Calculated properties

DFT (PBEsol) predicts that the band of the Ga-O stretch of OH bonded to Ga (2 modes per cell) at the reacting site after the step O-HfCl3* + H2O → O-HfCl2(OH)* + HCl (earlier: HfCl4 binds at O-H and loses Cl as HCl) on InGaZnO4 (amorphous, surface OH: 6.9 nm⁻²) (1.2 nm² cell) (remark: such values missed their lab check in r2SCAN+rVV10; one small patch, and a learned potential made the glass; other bonds also changed, which the equation doesn't show; the product may have lower forms) has a harmonic band position averaged over modes with intensities as weights of 621 1/cm.
r²SCAN+rVV10 gives the band of the wag of CH2 bonded to C and Ru (the higher in wavenumber of 2 such; one mode per cell) at the reacting site after the step O-H* + Ru(EtCp)(dmpd) → O-Ru(dmpd)* + EtCpH (dmpd = 2,4-dimethylpentadienyl) on α-cristobalite SiO2(101) slab bearing 4.9 single silanols (≡Si-OH) per square nanometer of surface (1.6 nm² cell) (remark: such values missed their lab check in r2SCAN+rVV10; the product may have lower forms) a harmonic frequency of 1057 1/cm.
DFT (r2SCAN) predicts that cadmium incorporated on the gallium sublattice paired with fluorine in an interstitial position in GaN (charge -1, C1 but nearly Cs symmetry, local vibrational mode: the 6th highest of 8, in a phonon gap) (remark: its lab check passed, but had no case like this) has a harmonic vibrational frequency of 429 1/cm and a harmonic vibrational frequency with one ¹⁴N atom 2.27 Å from the defect's F replaced by ¹⁵N of 426 1/cm.
r²SCAN+rVV10 gives the band of the bend of OH bonded to two Al (mixed with the bend of OH bonded to two Al and Mo; the highest in wavenumber of 7 such; one mode per cell) at the reacting site before the step O-H* + (O)2MoF4* → (O)3MoF3* + HF (earlier: MoF6 binds at O-H and loses F as HF, then the grafted group loses F as HF to another O-H) on hydroxylated (0001) surface of α-Al2O3 at a bridging OH coverage of 15.3 nm⁻² (1.4 nm² cell) (remark: such values missed their lab check in r2SCAN+rVV10) a harmonic frequency of 1055 1/cm and a harmonic wavenumber with deuterium substituted for hydrogen of 778 1/cm.
r²SCAN+rVV10 gives the band of the O-H stretch of OH bonded to Mo (one mode per cell) at the reacting site after the step O-MoO2Cl* + H2O → O-MoO2(OH)* + HCl (earlier: MoO2Cl2 binds at O-H and loses Cl as HCl) on hydroxylated monoclinic HfO2(-111) with terminal and bridging OH densities of 2.3 and 2.3 nm⁻² respectively (1.3 nm² cell) (remark: such values missed their lab check in r2SCAN+rVV10; the product may have lower forms) a harmonic frequency of 3806 1/cm, an anharmonic frequency (Morse estimate) of 3620 1/cm and a harmonic wavenumber with deuterium substituted for hydrogen of 2771 1/cm.
DFT (PBEsol) predicts that the band of the in-plane vibration of H bonded to three Mo (mixed with the up-and-down vibration of H bonded to three Mo; the lower in wavenumber of 2 such; one mode per cell) at the reacting site before the step Et* + H* → C2H6 (earlier: C2H6 dissociates at a bond to H) on clean Mo(110) (1.1 nm² cell) (remark: such values missed their lab check in r2SCAN+rVV10) has a harmonic frequency of 846 1/cm.
r²SCAN+rVV10 predicts that the band of the N-H stretch of hydrogen-bonded NH bonded to two Si (one mode per cell) at the reacting site before the step O-H* + SiMe3(NMe2) → O-SiMe3* + HNMe2 on β-Si3N4(0001) (OH: 6.0 nm⁻², NH: 6.0 nm⁻²) (1.5 nm² cell) (remark: such values missed their lab check in r2SCAN+rVV10) has a harmonic frequency of 3406 1/cm and a harmonic wavenumber with deuterium substituted for hydrogen of 2488 1/cm.
RPBE at r²SCAN's lattice predicts that silicon incorporated on the lanthanum sublattice paired with yttrium incorporated on the lanthanum sublattice in hexagonal La2O3 (charge +1, C1 but nearly Cs symmetry, local vibrational mode: the 2nd highest of 4) (remark: its lab check passed, but had no case like this) has a harmonic vibrational frequency of 816 1/cm.
r²SCAN+rVV10 predicts that the band of the C-C stretch of CH3 bonded to C (mixed with the C-C stretch of CH2 bonded to C and Si; one mode per cell) at the reacting site after the step Si-H* + Si(nPr)Cl3 → Si-Si(nPr)Cl2* + HCl on H-saturated Si(100)-2×1 (two H per dimer, one on each Si) (1.2 nm² cell) (remark: the product may have lower forms) has a harmonic frequency of 1042 1/cm and a harmonic wavenumber with deuterium substituted for hydrogen of 857 1/cm.
RPBE at r²SCAN's lattice gives N on P's site next to P on In's site in zinc-blende InP (space group F-43m) (charge 0, C3v symmetry, local vibrational mode: the 2nd highest of 7 found about its light atoms, 2-fold degenerate) (remark: further local modes may be missing) a vibrational wavenumber in the harmonic approximation using a cell with 64 sites and a single k point of 374 1/cm.
rev-vdW-DF2 predicts that the band of the wag of SH2 bonded to Zn (the lower in wavenumber of 2 such; 2 modes per cell) at the reacting site before the step S-H* + SiMe3(NMe2) → S-SiMe3* + HNMe2 on zincblende ZnS(110) surface with one H2S adsorbed per surface Zn atom and 1/3 of the molecules dissociated to SH + H (1.2 nm² cell) has a harmonic band position averaged over modes with intensities as weights of 521 1/cm.
rev-vdW-DF2 gives the band of the torsion of OH bonded to Ga (mixed with the Ga-O stretch of OH bonded to two Ga; the lower in wavenumber of 2 such; 2 modes per cell) on hydroxylated β-Ga2O3(010) slab carrying 5.8 bridging and 5.8 terminal OH groups per square nanometer (1.4 nm² cell) (remark: such values missed their lab check in r2SCAN+rVV10; less sure, as it couples to atoms that were held) a harmonic band position averaged over modes with intensities as weights of 423 1/cm.
DFT (r2SCAN) gives beryllium incorporated on the gallium sublattice paired with hydrogen in an interstitial position in GaSb (charge 0, C3v symmetry, local vibrational mode: the 3rd highest of 4) (remark: less sure, as it changed much with one k-point) a harmonic vibrational frequency of 369 1/cm.
r²SCAN+rVV10 predicts that the band of the wag of CH2 bonded to two C (2 modes per cell) at the reacting site after the step Ru(EtCp)2 → C14H17Ru* + H* (Ru(EtCp)2 dissociates at a C-H bond of an ethyl's CH3) on Ir(111)-(2×2)-O (fcc hollow, 1/4 ML) (1.0 nm² cell) (remark: such values missed their lab check in r2SCAN+rVV10; the product may have lower forms) has a harmonic band position averaged over modes with intensities as weights of 1307 1/cm.
HSE06 at r²SCAN's lattice gives copper incorporated on the gallium sublattice paired with hydrogen in an interstitial position in GaAs (charge -1, C3v symmetry, local vibrational mode: the highest of 2, mainly a stretch of As-H) (remark: rough, as the stretch pulls hard on its neighbours) a vibrational wavenumber in the harmonic approximation using a cell with 64 sites and a single k point of 2123 1/cm.
HSE06-D3(BJ) predicts that the band of the wag of NH2 bonded to Al (mixed with the rock of NH2 bonded to Al; the higher in wavenumber of 2 such; one mode per cell) at the reacting site after the step N-H* + HfCl4 → N-HfCl3* + HCl on AlN(10-10), with one NH2 on each top Al and one H on each top N (0.9 nm² cell) (remark: the product may have lower forms) has a harmonic frequency of 671 1/cm.
rev-vdW-DF2 gives the band of the bend of CH bonded to two C and Ru (mixed with the skeletal bend at CH bonded to two C and Ru; the 4th highest in wavenumber of 5 such; 11 modes per cell) at the reacting site after the step RuCp2 → C10H9Ru* + H* (RuCp2 dissociates at a C-H bond of a ring) on p(2×2)-O on Ru(0001) at a quarter monolayer in hcp hollows (1.0 nm² cell) (remark: such values missed their lab check in r2SCAN+rVV10; the product may have lower forms) a harmonic band position averaged over modes with intensities as weights of 807 1/cm.
DFT (r2SCAN) predicts that a substitutional indium impurity paired with a substitutional silicon impurity in Ge (at the measured lattice, charge -1, C3v symmetry, local vibrational mode: the 2nd highest of 2, mainly a stretch of In-Si) has a harmonic vibrational frequency of 378 1/cm, a vibrational wavenumber in the harmonic approximation using a cell with 64 sites and a single k point of 366 1/cm and an ω_harm (defect ²⁸Si → ³⁰Si) of 368 1/cm.
DFT (r2SCAN) gives nitrogen incorporated on the carbon sublattice paired with hydrogen in an interstitial position in zinc-blende SiC (3C polytype, charge 0, C2v symmetry, local vibrational mode: the highest of 4) a harmonic vibrational frequency of 1650 1/cm and an ω_harm (defect H → D) of 1196 1/cm.